[LDA] Y2GaAlN4 in Cmmm, #65: calculated band-gap energy = 0.66 eV
[PBE+D3(BJ)] CuInBr2I2 in P2/m, #10 (remark: doubtful: the gap is so narrow that the bands may be crossed or inverted): calculated band-gap energy = 0.07 eV
[rVV10] Sn3Ge3N8 in P-6, #174: calculated band-gap energy = 0.70 eV
[r²SCAN] W5Ge4Si6 in Cm, #8, ε_biax = -1% in the (001) plane: calculated band-gap energy = 0.00 eV